pristine Ru(0001), ordered monolayer of the carboxylic acid C13H10O2 (R-COOH → RCOO* + ½ H2, R = biphenyl-4-yl) by rev-vdW-DF2 (remark: not checked against measurements; a small difference, which magnifies errors) → reaction energy per added molecule (on going from 3.17 to 3.97 per nm², negative if favourable) -2.6 eV, reaction energy per added molecule (on going from 3.97 to 4.54 per nm², negative if favourable) -2.1 eV
bare Mo(110) surface, inhibitor layer of butanoic acid (bound by nPrCOOH → C4H7O* + O* + ½ H2), 1.54 nm² cell by optB88-vdW//r2SCAN+rVV10 (remark: r2SCAN+rVV10 missed its lab check on layers' densities and losses; the first product reacted further) → reaction energy per added molecule (from 3.9 to 4.6 per nm²) -2.03 eV
NiSi(010) without adsorbates, in the Pnma convention that takes b as the shortest axis, inhibitor layer of aniline (bound by aniline → C6H6N* + H*), 1.13 nm² cell by RPBE//r2SCAN+rVV10 (remark: r2SCAN+rVV10 missed its lab check on layers' densities and losses; the slab has a lower form) → reaction energy per added molecule (from 0 to 0.9 per nm²) -0.50 eV, reaction energy per added molecule (from 0.9 to 1.8 per nm²) -0.14 eV, reaction energy per added molecule (from 1.8 to 2.7 per nm²) 0.84 eV, reaction energy per added molecule (from 2.7 to 3.5 per nm²) 1.20 eV
(101) face of α-cristobalite (SiO2) bearing 4.9 single silanol groups per square nanometer, inhibitor layer of (dimethylamino)trimethylsilane (bound by SiMe3(NMe2) + H* → SiC3H9* + C2H7N), 1.63 nm² cell by rev-vdW-DF2//r2SCAN+rVV10 (remark: r2SCAN+rVV10 missed its lab check on layers' densities and losses) → reaction energy per added molecule (from 0 to 0.6 per nm²) -0.94 eV, reaction energy per added molecule (from 0.6 to 1.2 per nm²) -0.94 eV, reaction energy per added molecule (from 1.2 to 1.8 per nm²) -0.85 eV, reaction energy per added molecule (from 1.8 to 2.5 per nm²) -0.86 eV, reaction energy per added molecule (from 2.5 to 3.1 per nm²) -0.07 eV
bare Cu2O(111) surface, ordered monolayer of the phosphonic acid C6H6F9O3P (R-PO(OH)2 → RPO3H* + H*, R = 1H,1H,2H,2H-perfluorohexyl, H* on a surface anion) by optB88-vdW on rev-vdW-DF2 geometries (remark: not checked against measurements; a non-stoichiometric surface may be more stable; a small difference, which magnifies errors; at one density or more, includes a rearrangement of the surface; at one density or more, a proton has passed between the heads, so the equation gives their average form) → reaction energy per added molecule (on going from 2.15 to 3.23 per nm², negative if favourable) -3.0 eV
bare W(110) surface, inhibitor layer of diethyl disulfide (bound by Et2S2 → 2 C2H5S*), 1.48 nm² cell by r2SCAN+rVV10 (remark: this method missed its lab check on layers' densities and losses) → reaction energy per added molecule (from 0 to 0.7 per nm²) -5.58 eV, reaction energy per added molecule (from 0.7 to 1.3 per nm²) -5.49 eV, reaction energy per added molecule (from 1.3 to 2 per nm²) -5.22 eV, reaction energy per added molecule (from 2 to 2.7 per nm²) -4.24 eV, reaction energy per added molecule (from 2.7 to 3.4 per nm²) -2.74 eV
pristine Pt(111), ordered monolayer of the thiol C11H24S (R-SH → RS* + ½ H2, R = undecyl) by BEEF-vdW on rev-vdW-DF2 geometries (remark: not checked against measurements; a small difference, which magnifies errors) → reaction energy per added molecule (on going from 3.75 to 4.28 per nm², negative if favourable) -1.4 eV, reaction energy per added molecule (on going from 4.28 to 5.00 per nm², negative if favourable) 0.0 eV
bare m-ZrO2(-111) surface, ordered monolayer of the sulfonic acid C12H26O3S (R-SO3H → RSO3* + H*, R = dodecyl, H* on a surface anion) by rev-vdW-DF2 (remark: not checked against measurements; a small difference, which magnifies errors) → reaction energy per added molecule (on going from 2.25 to 4.51 per nm², negative if favourable) -2.3 eV
a-Al2O3 slab with 7.2 surface OH per nm², inhibitor layer of bis(dimethylamino)dimethylsilane (bound by SiMe2(NMe2)2 + H* → SiC4H12N* + C2H7N), 1.11 nm² cell by ωB97M-V//r2SCAN+rVV10 (remark: r2SCAN+rVV10 missed its lab check on layers' densities and losses; one patch of a glass that a learned potential made; the full layer is bonded otherwise than a lone molecule; the slab has a lower form) → reaction energy per added molecule (from 0.9 to 1.8 per nm²) -1.35 eV, reaction energy per added molecule (from 1.8 to 2.7 per nm²) -0.62 eV
pristine Ir(111), ordered monolayer of the phosphonic acid C8H19O3P (R-PO(OH)2 → RPO3H* + ½ H2, R = octyl) by rev-vdW-DF2 (remark: not checked against measurements; a thicker slab probably binds a little more strongly; a small difference, which magnifies errors) → reaction energy per added molecule (on going from 3.93 to 4.49 per nm², negative if favourable) -1.4 eV, reaction energy per added molecule (on going from 4.49 to 5.24 per nm², negative if favourable) -1.6 eV
2×1 reconstruction of Si(100) with one H at each end of every dimer, ordered monolayer of the alkene C12H7F17 (Si-H* + R-CH=CH2 → Si-CH2CH2R*, R = 1H,1H,2H,2H-perfluorodecyl) by optB88-vdW on rev-vdW-DF2 geometries (remark: not checked against measurements; a small difference, which magnifies errors) → reaction energy per added molecule (on going from 2.26 to 3.38 per nm², negative if favourable) -2.9 eV
bare Cu(111), inhibitor layer of aniline (bound by aniline → C6H6N* + ½ H2), 1.48 nm² cell by optB88-vdW//r2SCAN+rVV10 (remark: r2SCAN+rVV10 missed its lab check on layers' densities and losses; the full layer is unfavourable at 200 °C and 100 Pa) → reaction energy per added molecule (from 4.7 to 5.4 per nm²) 0.15 eV, reaction energy per added molecule (from 5.4 to 6.1 per nm²) 4.80 eV
a-Si3N4 with an areal density of 4.3 per nm² for NH2 and 4.3 per nm² for NH, inhibitor layer of acetic acid (bound by AcOH + NH2* → C2H3O2* + NH3), 1.16 nm² cell by r2SCAN+rVV10 (remark: this method missed its lab check on layers' densities and losses; one patch of a glass that a learned potential made; the slab has a lower form) → reaction energy per added molecule (from 0 to 0.9 per nm²) -0.74 eV, reaction energy per added molecule (from 0.9 to 1.7 per nm²) -0.61 eV, reaction energy per added molecule (from 1.7 to 2.6 per nm²) -0.51 eV, reaction energy per added molecule (from 2.6 to 3.4 per nm²) -0.48 eV, reaction energy per added molecule (from 3.4 to 4.3 per nm²) -0.44 eV
a-HfO2 slab with 6.7 surface OH per nm², inhibitor layer of 1,2-ethanedithiol (bound by ethanedithiol + OH* → C2H5S2* + H2O), 1.19 nm² cell by optB88-vdW//r2SCAN+rVV10 (remark: r2SCAN+rVV10 missed its lab check on layers' densities and losses; one patch of a glass that a learned potential made; the full layer is unfavourable at 200 °C and 100 Pa) → reaction energy per added molecule (from 2.5 to 3.3 per nm²) 0.12 eV, reaction energy per added molecule (from 3.3 to 4.2 per nm²) 0.72 eV
bare m-WO3(001) surface, ordered monolayer of the carboxylic acid C9H18O2 (R-COOH → RCOO* + H*, R = octyl, H* on a surface anion) by optB88-vdW on rev-vdW-DF2 geometries (remark: not checked against measurements; a small difference, which magnifies errors; at one density or more, protons moved, so the layer isn't quite the equation's product) → reaction energy per added molecule (on going from 1.84 to 3.69 per nm², negative if favourable) -2.4 eV
bare wurtzite ZnO(10-10), ordered monolayer of the thiol C12H26S (R-SH → RS* + H*, R = dodecyl, H* on a surface anion) by rev-vdW-DF2 (remark: not checked against measurements; a small difference, which magnifies errors) → reaction energy per added molecule (on going from 2.98 to 3.98 per nm², negative if favourable) -2.5 eV, reaction energy per added molecule (on going from 3.98 to 4.47 per nm², negative if favourable) -2.3 eV
bare TiN(100) surface, inhibitor layer of butyltrihydroxysilane (bound by Si(nBu)(OH)3 → SiC4H11O3* + ½ H2), 1.78 nm² cell by r2SCAN+rVV10 (remark: this method missed its lab check on layers' densities and losses; its electronic state is in doubt) → reaction energy per added molecule (from 0 to 0.6 per nm²) -2.64 eV, reaction energy per added molecule (from 0.6 to 1.1 per nm²) -3.35 eV, reaction energy per added molecule (from 1.1 to 1.7 per nm²) -3.11 eV, reaction energy per added molecule (from 1.7 to 2.2 per nm²) -3.21 eV, reaction energy per added molecule (from 2.2 to 3.4 per nm²) -2.87 eV, reaction energy per added molecule (from 3.4 to 3.9 per nm²) -3.14 eV
a-Ta2O5 slab with 4.7 surface OH per nm², inhibitor layer of acetylacetone (enol) (bound by Hacac + OH* → C5H7O2* + H2O), 1.27 nm² cell by rev-vdW-DF2//r2SCAN+rVV10 (remark: r2SCAN+rVV10 missed its lab check on layers' densities and losses; one patch of a glass that a learned potential made; the slab has a lower form) → reaction energy per added molecule (from 0 to 0.8 per nm²) -0.75 eV, reaction energy per added molecule (from 0.8 to 1.6 per nm²) -0.45 eV, reaction energy per added molecule (from 1.6 to 2.4 per nm²) -0.11 eV, reaction energy per added molecule (from 2.4 to 3.1 per nm²) 0.11 eV, reaction energy per added molecule (from 3.1 to 3.9 per nm²) 0.53 eV
bare C54 TiSi2(001) surface, inhibitor layer of ethanol (bound by EtOH → C2H5O* + H*), 1.57 nm² cell by optB88-vdW//r2SCAN+rVV10 (remark: r2SCAN+rVV10 missed its lab check on layers' densities and losses; the slab has a lower form) → reaction energy per added molecule (from 0 to 0.6 per nm²) -2.13 eV, reaction energy per added molecule (from 0.6 to 1.3 per nm²) -2.20 eV, reaction energy per added molecule (from 1.3 to 1.9 per nm²) -2.17 eV, reaction energy per added molecule (from 1.9 to 2.6 per nm²) -2.01 eV, reaction energy per added molecule (from 2.6 to 3.2 per nm²) -1.97 eV, reaction energy per added molecule (from 3.2 to 3.8 per nm²) -1.93 eV
pristine Ta(110), ordered monolayer of the thiol C4H10S (R-SH → RS* + ½ H2, R = butyl) by BEEF-vdW on rev-vdW-DF2 geometries (remark: not checked against measurements; a small difference, which magnifies errors) → reaction energy per added molecule (on going from 3.72 to 4.35 per nm², negative if favourable) -2.3 eV, reaction energy per added molecule (on going from 4.35 to 5.21 per nm², negative if favourable) -1.0 eV
bare Co(0001), ordered monolayer of the amine C12H27N (R-NH2 → RNH2*, R = dodecyl) by r2SCAN+rVV10 on rev-vdW-DF2 geometries (remark: not checked against measurements; a small difference, which magnifies errors) → reaction energy per added molecule (on going from 3.81 to 4.76 per nm², negative if favourable) -1.3 eV, reaction energy per added molecule (on going from 4.76 to 5.44 per nm², negative if favourable) -1.3 eV
bare rutile TiO2(110), ordered monolayer of the thiol C8H18S (R-SH → RS* + H*, R = octyl, H* on a surface anion) by rev-vdW-DF2 (remark: not checked against measurements; sensitive to the slab's thickness; a small difference, which magnifies errors; at one density or more, not every molecule is bonded to the surface; at one density or more, protons moved, so the layer isn't quite the equation's product) → reaction energy per added molecule (on going from 3.49 to 5.23 per nm², negative if favourable) -0.8 eV
amorphous Si2N2O with 1.7 NH2, 3.4 OH and 3.4 NH per nm², inhibitor layer of butanethiol (bound by BuSH + NH2* → C4H9S* + NH3), 1.18 nm² cell by HSE06-D3(BJ)//r2SCAN+rVV10 (remark: r2SCAN+rVV10 missed its lab check on layers' densities and losses; one patch of a glass that a learned potential made; the slab has a lower form; this layer may not form) → reaction energy per added molecule (from 0 to 0.8 per nm²) -0.49 eV